{"compound": "CoNiSi2", "space_group": "P4/mmm", "method": "WC", "density of states within about 0.2 eV of the Fermi level [states/eV per atom]": 0.523, "mean Fermi velocity [10⁵ m/s]": 3.999}
{"compound": "Mg2CaSb2", "space_group": "P-3m1", "system": "biaxially strained by +1% in the (0001) plane, cell otherwise fixed", "method": "WC", "calculated smallest direct gap [eV]": 1.237}